First-principles data

Q: What does r²SCAN+rVV10 give for Ca9YCu8O16Cl4 (space group Cmmm)?
A: The average surface energy γ_avg of the Wulff particle is 0.55 J/m2, the surface area fraction of the dominant form on the equilibrium crystal shape is 71 % and the elongation of the equilibrium crystal habit is 1.

Q: What does HSE06 with spin-orbit coupling where it matters, at 300 K give for BeCdTe2 (space group No. 33) (carriers: holes)?
A: The hole density-of-states effective mass (HSE06) is 0.45 m_e.

Task: estimate the r²SCAN+rVV10 result for Mo3KSi6N12 (space group No. 189).
Answer: average surface energy γ_avg of the Wulff particle 0.53 J/m2, surface area fraction of the dominant form on the equilibrium crystal shape 83 %, flatness of the minimum-surface-energy crystal shape 9.77, elongation of the equilibrium crystal habit 1 and Wulff shape sphericity Ψ 0.45

Q: What does r2SCAN meta-GGA give for α-magnesium nitride?
A: The heat of formation is -0.9 eV per atom.
In the lab, Mg3N2 (Ia-3) shows a formation enthalpy of -461.1 kJ/mol (298 K).

Task: estimate the r²SCAN+rVV10 result for the (11-20) surface of wurtzite MgTe (space group P63mc).
Answer: E_surf 0.4 J/m2

Q: What does HSE06 hybrid DFT give for Cd2Sr4As2Se3 (space group No. 194)?
A: The calculated min. direct gap is 1.67 eV.

Q: What does r2SCAN meta-GGA give for ScAl9N10 (space group P3m1)?
A: The atomic volume is 11 Å³ per atom.

Task: estimate the HSE06+D3 result for PbF3 (space group P21/m).
Answer: calculated E_gap 3.4 eV

Task: estimate the r²SCAN+rVV10 result for the (0001) face of Ir2Si3Se3 (space group No. 148).
Answer: E_vac − E_VBM 5.6 eV

Task: estimate the r2SCAN meta-GGA result for the (100) surface of LiCu2Se2 (space group P-421m).
Answer: E_surf 0.5 J/m2

Q: What does band alignment in G0W0 (on r²SCAN's bands) give for the (010) face of AlLiSi2N4 (space group No. 7)?
A: The E_vac − E_VBM (G0W0, lowest-energy surface) is 7.45 eV and the EA (G0W0, most stable surface) is 0.62 eV.

Task: estimate the HSE06+D3 result for Rb7AsS2 (space group No. 63).
Answer: atomic volume 35 Å³ per atom

Task: estimate the r²SCAN+rVV10 result for ScNa3Cl6 (space group No. 1).
Answer: heat of formation -2.3 eV per atom

Q: What does r2SCAN meta-GGA give for Ta2Sn3Zn2O13 (space group No. 2)?
A: The total magnetic moment per atom is 0.0 μ_B/atom.

Task: estimate the r2SCAN meta-GGA result for the (111) face of L12 Pt3V.
Answer: vacuum work function 5.3 eV

Task: estimate the r2SCAN meta-GGA result for the (02-21) face of Os3WZr2 (space group No. 166).
Answer: vacuum work function 4.2 eV